DFT results

Task: estimate the r²SCAN result for 4H-CSi (space group P6_3mc) (-1.2% biaxial strain in the (0001) plane).
Answer: E_strained − E_unstrained 6.072 meV atom⁻¹ and direction-averaged in-plane stress σip (positive for tension) -7.931 GPa

Task: estimate the PET-MAD-S 1.6 (machine-learned potential) result for Li3N (space group Pm-3m) (-2% uniaxial strain along [001]).
Answer: E_strained − E_unstrained 2.158 meV atom⁻¹ and uniaxial stress (tension positive) -2.457 GPa

Task: estimate the GFN1-xTB (tight binding) result for α-GaN (+3% biaxial strain in the (11-20) plane).
Answer: E_strained − E_unstrained 13.84 meV atom⁻¹ and direction-averaged in-plane stress σip (positive for tension) 5.455 GPa

Task: estimate the PET-OMAD-S (machine-learned potential) result for AlBN2 (space group Pmn2_1) (+3% biaxial strain in the (100) plane, other dimensions held).
Answer: E_strained − E_unstrained 28.56 meV atom⁻¹ and direction-averaged in-plane stress σip (positive for tension) 17.88 GPa

Task: estimate the PBEsol result for Ag3NbS2SeTe (space group Cm) (+1% biaxial strain in the (001) plane).
Answer: E_strained − E_unstrained 1.139 meV atom⁻¹ and direction-averaged in-plane stress σip (positive for tension) 0.648 GPa

Q: What does MACE-MPA-0 (machine-learned potential) give for spinel CdIn2O4 (space group Fd-3m) (+2.4% biaxial strain in the (111) plane)?
A: The E_strained − E_unstrained is 10.83 meV atom⁻¹ and the direction-averaged in-plane stress σip (positive for tension) is 4.856 GPa.

Task: estimate the PET-MAD-S 1.6 (machine-learned potential) result for Mg2Cd3SSe4 (space group R3m) (-1.5% biaxial strain in the (0001) plane).
Answer: E_strained − E_unstrained 3.393 meV atom⁻¹ and direction-averaged in-plane stress σip (positive for tension) -1.350 GPa

Task: estimate the LDA result for HfO6Sn2 (space group P-31m) (-1.2% uniaxial strain along [0001]).
Answer: E_strained − E_unstrained 0.696 meV atom⁻¹ and uniaxial stress (tension positive) -1.559 GPa

Task: estimate the OFR2 result for Se2Si (space group I-42d) (+3.6% biaxial strain in the (001) plane, other dimensions held).
Answer: E_strained − E_unstrained 8.112 meV atom⁻¹ and direction-averaged in-plane stress σip (positive for tension) 1.400 GPa

Task: estimate the PET-OMat-S (machine-learned potential) result for AlN2Y (space group P3m1) (-3% uniaxial strain along [1-100]).
Answer: E_strained − E_unstrained 4.363 meV atom⁻¹ and uniaxial stress (tension positive) -3.290 GPa

Task: estimate the PET-OMAD-S (machine-learned potential) result for RbCsMgBrCl3 (space group I4mm) (+2% biaxial strain in the (001) plane).
Answer: E_strained − E_unstrained 3.261 meV atom⁻¹ and direction-averaged in-plane stress σip (positive for tension) 0.816 GPa

Q: What does PET-OMAD-S (machine-learned potential) give for Mg2Ga3AlO8 (space group R3m) (-0.75% biaxial strain in the (0001) plane)?
A: The E_strained − E_unstrained is 1.362 meV atom⁻¹ and the direction-averaged in-plane stress σip (positive for tension) is -2.851 GPa.

Task: estimate the PBEsol result for Li7TaO6 (space group R3) (-2.4% biaxial strain in the (0001) plane).
Answer: E_strained − E_unstrained 6.285 meV atom⁻¹ and direction-averaged in-plane stress σip (positive for tension) -4.752 GPa

Task: estimate the HISS result for CSi2Sn (space group Fmm2) (-3% biaxial strain in the (010) plane).
Answer: E_strained − E_unstrained 29.42 meV atom⁻¹ and direction-averaged in-plane stress σip (positive for tension) -8.632 GPa

Task: estimate the PBEsol result for LiNbO3-type MgTiO3 (space group R3c) (-1% uniaxial strain along [0001]).
Answer: E_strained − E_unstrained 0.797 meV atom⁻¹ and uniaxial stress (tension positive) -2.247 GPa

Q: What does HSE06 give for AuPt5 (space group P4/mmm) (-2.4% biaxial strain in the (001) plane) (remark: doubtful)?
A: The E_strained − E_unstrained is 8.658 meV atom⁻¹.

Q: What does r2SCAN+D3(BJ) give for TiNBr (space group R-3m) (-3% uniaxial strain along [11-20])?
A: The E_strained − E_unstrained is 6.924 meV atom⁻¹ and the uniaxial stress (tension positive) is -4.689 GPa.

Q: What does r2SCAN0 give for Ag2GeHgS3Te (space group Cm) (+1.5% biaxial strain in the (001) plane)?
A: The E_strained − E_unstrained is 1.822 meV atom⁻¹ and the direction-averaged in-plane stress σip (positive for tension) is 0.776 GPa.

Q: What does PET-OMat-S+D3(BJ) (machine-learned potential) give for HfS6Se4Sn4 (space group P3m1) (+0.75% biaxial strain in the (0001) plane)?
A: The E_strained − E_unstrained is 1.148 meV atom⁻¹ and the direction-averaged in-plane stress σip (positive for tension) is 1.018 GPa.

Q: What does r²SCAN give for Ag2F6RbRh (space group R-3) (+0.8% biaxial strain in the (11-20) plane)?
A: The E_strained − E_unstrained is 0.268 meV atom⁻¹ and the direction-averaged in-plane stress σip (positive for tension) is 0.324 GPa.

Q: What does PBEsol give for CsAuF6 (space group R-3) (-1% biaxial strain in the (10-10) plane)?
A: The E_strained − E_unstrained is 0.308 meV atom⁻¹ and the direction-averaged in-plane stress σip (positive for tension) is -0.244 GPa.

Q: What does PBEsol give for ordered In0.8Ga0.2P (space group I-4) (-3% uniaxial strain along [100])?
A: The E_strained − E_unstrained is 4.798 meV atom⁻¹ and the uniaxial stress (tension positive) is -2.056 GPa.

Task: estimate the r²SCAN result for Cs2F5Zn (space group P4/mmm) (+2% biaxial strain in the (001) plane).
Answer: E_strained − E_unstrained 1.675 meV atom⁻¹ and direction-averaged in-plane stress σip (positive for tension) 0.590 GPa

Task: estimate the rVV10 result for Si3GeTe4I4 (space group P1) (-2.25% biaxial strain in the (010) plane, other dimensions held).
Answer: E_strained − E_unstrained 5.513 meV atom⁻¹ and direction-averaged in-plane stress σip (positive for tension) -1.194 GPa